First-principles data

radium cadmium oxide Ra2CdO3 in Imm2, orthorhombic | r2SCAN+rVV10 | density: 8.41 g/cm³ | energy above competing phases: 50 meV/atom | cohesive energy: 4.33 eV/atom